DFT results

2H-MoS2 (#194), pair made of a S vacancy defect and a Nb dopant on a Mo site (VS–NbMo), 2H stacking, cell parameters taken from experiment, defect charge -1 by r²SCAN (remark: such values missed their lab check, which had only other elements) → Mo 3d ΔBE (initial state, defective minus perfect crystal, 2-atom average at 2.5 Å from the defect center) -0.60 eV, S 2p ΔBE (initial state, defective minus perfect crystal, 2-atom average at 2.5 Å from the defect center) -0.65 eV, initial-state shift in S 2p core-electron binding energy (ΔCEBE) from its perfect-crystal value, for a single atom 2.6 Å from the defect center -0.80 eV, S 2p ΔBE (initial state, defective minus perfect crystal, 2-atom average at 3.3 Å from the defect center) -0.40 eV, Mo 3d ΔBE (initial state, defective minus perfect crystal, 2-atom average at 3.4 Å from the defect center) -0.45 eV, S 2p ΔBE (initial state, defective minus perfect crystal, 2-atom average at 3.4 Å from the defect center) -0.61 eV